| crystal | symmetry | system | theory | surface energy [J/m2] |
|---|---|---|---|---|
| (0 0 1) NiCu6 surface | C2/m | 7.5 Å thick film | MACE-MPA-0 (machine-learned potential) | 1.51 |